First-principles data

Crystal & Method & Remark & Total dielectric constant (electronic + ionic) \\
\hline
amorphous zirconium lanthanum titanium oxide (La/(Zr+La+Ti) = 0.23, Ti/(Zr+La+Ti) = 0.11) & r2SCAN meta-GGA & a learned potential made the glass & 23.5 \\
amorphous aluminum strontium silicon oxide (Sr/(Al+Sr+Si) = 0.17, Si/(Al+Sr+Si) = 0.11) & r2SCAN meta-GGA & a learned potential made the glass & 8.78 \\
amorphous yttrium hafnium zirconium oxide (Hf/(Y+Hf+Zr) = 0.29, Zr/(Y+Hf+Zr) = 0.26) & r2SCAN meta-GGA & a learned potential made the glass & 20.9 \\
a-AlSiHfZrON (15.7 at.% Al, 12.5 at.% Si, 8.5 at.% Hf, 3.6 at.% Zr, 33.4 at.% O and 26.3 at.% N) & r2SCAN meta-GGA & a learned potential made the glass & 11.6 \\
amorphous aluminum scandium oxide (Al$_{0.71}$Sc$_{0.29}$O$_{1.5}$) & r2SCAN meta-GGA & a learned potential made the glass & 11.1 \\
a-SiYCaON (30.4 at.% Si, 7.1 at.% Y, 2 at.% Ca, 34.5 at.% O and 26 at.% N) & r2SCAN meta-GGA & a learned potential made the glass & 8.51 \\
amorphous tin indium silicon oxide (In/(Sn+In+Si) = 0.22, Si/(Sn+In+Si) = 0.11) & r2SCAN meta-GGA & a learned potential made the glass & 13.5 \\
amorphous hafnium strontium oxide (Sr/(Hf+Sr) = 0.33) & r2SCAN meta-GGA & a learned potential made the glass & 16.0 \\
amorphous Si50Y33Al17 oxynitride with 32% N & r2SCAN meta-GGA & a learned potential made the glass & 10.8 \\
amorphous Zn72In20Sn8 oxide & r2SCAN meta-GGA & a learned potential made the glass & 14.1 \\
amorphous aluminum titanium hafnium oxide (Ti/(Al+Ti+Hf) = 0.19, Hf/(Al+Ti+Hf) = 0.16) & r2SCAN meta-GGA & a learned potential made the glass & 13.7 \\
a-Te-As-Ge-Ga (25 at.% As, 11 at.% Ge and 5 at.% Ga, balance Te) & r2SCAN meta-GGA & a learned potential made the glass & 22.0 \\
a-Si$_{0.137}$B$_{0.863}$:H (27 at.% H, 2.203 g/cc) & r2SCAN meta-GGA & a learned potential made the glass & 13.6 \\
amorphous zinc aluminum silicon tin oxide (Al/(Zn+Al+Si+Sn) = 0.14, Si/(Zn+Al+Si+Sn) = 0.13, Sn/(Zn+Al+Si+Sn) = 0.08) & r2SCAN meta-GGA & a learned potential made the glass & 10.9 \\
amorphous In61Ga29Si10 oxide & r2SCAN meta-GGA & a learned potential made the glass & 13.2 \\
amorphous Ge27Te63Se10 & r2SCAN meta-GGA & a learned potential made the glass & 21.4 \\